r2SCAN meta-GGA predicts that MnNi6Ir2 (P-1) has a logarithmic derivative of the magnetic moment with respect to volume of 1.17 and a bulk modulus (K) of 219 GPa.
r2SCAN meta-GGA gives MnFe7 (Im-3m) a logarithmic derivative of the magnetic moment with respect to volume of 0.42 and a bulk modulus (K) of 174 GPa.
r2SCAN meta-GGA predicts that La4CoSn8 (Pmm2) has a logarithmic derivative of the magnetic moment with respect to volume of 1.76 and a bulk modulus (K) of 53.5 GPa.
r2SCAN meta-GGA predicts that CrAsP (C2/m) has a logarithmic derivative of the magnetic moment with respect to volume of 4.09 and a bulk modulus (K) of 79.5 GPa.
r2SCAN meta-GGA predicts that FeNi3 (Cmmm) has a logarithmic derivative of the magnetic moment with respect to volume of 0.54 and a bulk modulus (K) of 206 GPa.
r2SCAN+U gives Ti4V(PO4)6 (R-3) a logarithmic derivative of the magnetic moment with respect to volume of -0.01 and a bulk modulus (K) of 112 GPa.
r2SCAN meta-GGA gives YCo5 (P6/mmm) a logarithmic derivative of the magnetic moment with respect to volume of 0.55 and a bulk modulus (K) of 147 GPa.
r2SCAN+rVV10 gives Ca6SiBi2 (P-62m) a logarithmic derivative of the magnetic moment with respect to volume of 0.20 and a bulk modulus (K) of 37.4 GPa.